Computed values

At the r2SCAN+SOC level, Bi7Ta3O18 (C2/m) shows a r2SCAN gap with the coupling of 2.55 eV.

At the r2SCAN level, MgMoB4 (Immm) shows a wavelength (dip in reflectance) of 440 nm and a reflectance (dip in reflectance) of 32 %.